Computed values

low-density amorphous structure of InGaZnO4 at 4.75 grams per cubic centimetre, Zn atom (bonded to 4 O; 2.80 Å from the defect) at interstitial H (charge -1; as a hydroxyl; nearest metals In at 2.5 Å, Zn at 2.6 Å, In at 2.8 Å, Zn at 2.8 Å and Zn at 2.8 Å) by r2SCAN meta-GGA (remark: not checked against measurements; a learned potential made the glass; metals trap two of the electrons, and in HSE06 such forms are almost never as stable as charge +1; includes a lasting rearrangement of the glass; without the cell's charged background, about 0.2 eV higher per unit of positive charge; with the core hole its sign may differ) -> initial-state zinc 1s core-electron binding energy minus its mean value in the film without defects 0.28 eV, initial-state chemical shift of the Zn 1s XPS binding energy from the same atom's defect-free value 0.11 eV